First-principles data

cubic TiS<sub>2</sub> (space group Fd-3m), [001], [110] shear strain component = +3.38% | PET-MAD-S 1.6 (machine-learned potential) | E(ε) − E(0): 2.873 meV/atom | shear stress τ: 1.385 GPa
Rh-Ir-Al compound Rh<sub>3</sub>IrAl<sub>4</sub> (space group P4/mmm), +2% biaxial strain in (110), no Poisson relaxation | CHGNet 0.3.0 (machine-learned potential) | E(ε) − E(0): 11.02 meV/atom | direction-averaged in-plane stress σ<sub>ip</sub> (positive for tension): 6.270 GPa
Ca-Au-Mg compound Ca<sub>5</sub>Au<sub>4</sub>Mg (space group P4/mmm), -2.4% uniaxial deformation along [001] | SevenNet-0 (machine-learned potential) | E(ε) − E(0): 1.180 meV/atom | uniaxial stress σ (positive in tension): -0.622 GPa
gold rhodium selenide AuRhSe<sub>2</sub> (space group P6<sub>3</sub>/mmc), [0001], [11-20] shear strain component = +2.25% | GGA-PBEsol | E(ε) − E(0): 0.411 meV/atom | shear stress τ: 0.272 GPa
lanthanum yttrium lutetium oxide La<sub>2</sub>Y<sub>3</sub>LuO<sub>9</sub> (space group P3m1), -3.6% strain along [0001], no Poisson relaxation | r²SCAN | E(ε) − E(0): 10.60 meV/atom | uniaxial stress σ (positive in tension): -6.186 GPa
manganese silicide Mn<sub>5</sub>Si<sub>3</sub> (space group P6<sub>3</sub>/mcm), -0.5% isotropic strain within the (0001) plane | GGA-PBEsol | E(ε) − E(0): 1.046 meV/atom | direction-averaged in-plane stress σ<sub>ip</sub> (positive for tension): -2.626 GPa
Nb-Ir-Co compound NbIrCo<sub>2</sub> (space group Amm2), -1% uniaxial deformation along [010] | SevenNet-0 (machine-learned potential) | E(ε) − E(0): 0.693 meV/atom | uniaxial stress σ (positive in tension): -1.643 GPa
Cu-Ag compound Cu<sub>7</sub>Ag (space group P-6m2), +0.75% isotropic strain within the (10-10) plane | MACE-MPA-0 (machine-learned potential) | E(ε) − E(0): 0.800 meV/atom | direction-averaged in-plane stress σ<sub>ip</sub> (positive for tension): 1.319 GPa
OsReO6, sheet, +3.2% biaxial strain in its plane | GGA-PBEsol (remark: doubtful: two programs disagree under PBEsol) | E(ε) − E(0): 36.07 meV/atom
rutile RuO<sub>2</sub>, -2% isotropic strain within the (001) plane | GFN1-xTB (tight binding) | E(ε) − E(0): 7.131 meV/atom | direction-averaged in-plane stress σ<sub>ip</sub> (positive for tension): -6.437 GPa
vacancy-ordered double perovskite Cs2PtCl6, +1.6% [110] uniaxial strain, lateral dimensions fixed | GGA-PBEsol | E(ε) − E(0): 0.269 meV/atom | uniaxial stress σ (positive in tension): 0.312 GPa
TiW2NiSi4 (space group Pm), +1.2% uniaxial strain along [010] | PET-OMat-S (machine-learned potential) (remark: doubtful: it relaxed to a cell whose proportions differ from the given one's by over 8%) | E(ε) − E(0): 0.794 meV/atom | uniaxial stress σ (positive in tension): 1.643 GPa
palmierite-type Sr<sub>3</sub>V<sub>2</sub>O<sub>8</sub>, -0.75% uniaxial deformation along [1-100] | MACE-MPA-0 (machine-learned potential) | E(ε) − E(0): 0.190 meV/atom | uniaxial stress σ (positive in tension): -0.552 GPa
orthorhombic Cu2ZnGeS4 (space group Ama2), -1.5% (100) biaxial strain | PET-OMat-S (machine-learned potential) | E(ε) − E(0): 2.009 meV/atom | direction-averaged in-plane stress σ<sub>ip</sub> (positive for tension): -1.111 GPa
Ga<sub>4</sub>Al<sub>2</sub>PSb<sub>5</sub> (space group R3), -4.5% isotropic strain within the (10-10) plane | GGA-PBEsol | E(ε) − E(0): 39.35 meV/atom | direction-averaged in-plane stress σ<sub>ip</sub> (positive for tension): -4.892 GPa
HfSn<sub>4</sub>S<sub>4</sub>Se<sub>6</sub> (space group P3m1), +2% biaxial strain in (0001), no Poisson relaxation | LDA | E(ε) − E(0): 7.843 meV/atom | direction-averaged in-plane stress σ<sub>ip</sub> (positive for tension): 2.841 GPa
Ta5Nb3 (space group P4/mmm), -0.75% biaxial strain in the (001) plane | SOGGA (remark: doubtful) | E(ε) − E(0): 1.870 meV/atom
SnTeS4 (space group P-1), +1% biaxial strain in the (100) plane | SevenNet-l3i5+D3(BJ) (machine-learned potential) | E(ε) − E(0): 0.865 meV/atom | direction-averaged in-plane stress σ<sub>ip</sub> (positive for tension): 0.579 GPa
ordered Mg<sub>2</sub>Sn<sub>0.5</sub>Si<sub>0.5</sub>O<sub>4</sub> (space group P3m1), -1% uniaxial deformation along [1-100] | rigid-ion Morse (force field) (remark: doubtful: this method may have relaxed the cell to another structure than the given one) | E(ε) − E(0): -38.60 meV/atom | uniaxial stress σ (positive in tension): 3.741 GPa
β-Li<sub>3</sub>PO<sub>4</sub> (space group Pmn2<sub>1</sub>), -3% strain along [100], no Poisson relaxation | PET-OMat-S (machine-learned potential) | E(ε) − E(0): 3.521 meV/atom | uniaxial stress σ (positive in tension): -3.916 GPa
LiFeBr2I2 (space group C2), +1.5% biaxial strain in the (001) plane, other dimensions held | SevenNet-0 (machine-learned potential) | E(ε) − E(0): 0.884 meV/atom | direction-averaged in-plane stress σ<sub>ip</sub> (positive for tension): 0.238 GPa
barium strontium magnesium germanide Ba<sub>4</sub>Sr<sub>3</sub>MgGe<sub>4</sub> (space group Pm), +2.25% isotropic strain within the (001) plane | MACE-MPA-0+D3(BJ) (machine-learned potential) | E(ε) − E(0): 4.546 meV/atom | direction-averaged in-plane stress σ<sub>ip</sub> (positive for tension): 0.944 GPa
ordered Cd<sub>0.25</sub>Hg<sub>0.75</sub>S<sub>0.25</sub>Te<sub>0.75</sub> (space group Amm2), -1% isotropic strain within the (001) plane | Stillinger-Weber (force field) | E(ε) − E(0): 1.099 meV/atom | direction-averaged in-plane stress σ<sub>ip</sub> (positive for tension): -0.567 GPa
Ga2AlPAs2 (space group Imm2), -3% biaxial strain in the (010) plane, other dimensions held | SevenNet-0 (machine-learned potential) | E(ε) − E(0): 21.34 meV/atom | direction-averaged in-plane stress σ<sub>ip</sub> (positive for tension): -5.324 GPa
Co-Pt-Cu compound CoPt<sub>2</sub>Cu<sub>3</sub> (space group Pmmm), +0.5% isotropic strain within the (001) plane | PET-OMat-S (machine-learned potential) | E(ε) − E(0): 0.612 meV/atom | direction-averaged in-plane stress σ<sub>ip</sub> (positive for tension): 1.497 GPa
Hf-Rh-Pd-Al compound Hf<sub>3</sub>Rh<sub>2</sub>PdAl<sub>3</sub> (space group P-62m), -1% isotropic strain within the (0001) plane | GGA-PBEsol (remark: doubtful) | E(ε) − E(0): 1.174 meV/atom
Cs<sub>3</sub>MoO<sub>3</sub>H<sub>3</sub> (space group R3), -1% uniaxial deformation along [1-100] | r²SCAN | E(ε) − E(0): 0.248 meV/atom | uniaxial stress σ (positive in tension): -0.316 GPa
atokite (Pd<sub>3</sub>Sn), -3% biaxial strain in (001), no Poisson relaxation | GGA-PBEsol | E(ε) − E(0): 38.11 meV/atom | direction-averaged in-plane stress σ<sub>ip</sub> (positive for tension): -14.10 GPa
φ-AgIn2 (space group I4/mcm), +1.5% uniaxial strain along [110], other dimensions held | MACE-MPA-0 (machine-learned potential) | E(ε) − E(0): 0.943 meV/atom | uniaxial stress σ (positive in tension): 0.838 GPa
Ni-Cu compound Ni<sub>5</sub>Cu (space group P-6m2), -1.5% isotropic strain within the (0001) plane | MEAM (force field) | E(ε) − E(0): 6.727 meV/atom | direction-averaged in-plane stress σ<sub>ip</sub> (positive for tension): -6.774 GPa
TlSe-type In<sub>0.5</sub>Ga<sub>0.5</sub>Se, +0.8% uniaxial deformation along [110] | PET-OMAD-S (machine-learned potential) | E(ε) − E(0): 0.159 meV/atom | uniaxial stress σ (positive in tension): 0.261 GPa
indium gallium aluminum nitride InGa<sub>4</sub>AlN<sub>6</sub> (space group P3), -1% uniaxial deformation along [0001] | PET-OMAD-S (machine-learned potential) | E(ε) − E(0): 1.085 meV/atom | uniaxial stress σ (positive in tension): -2.945 GPa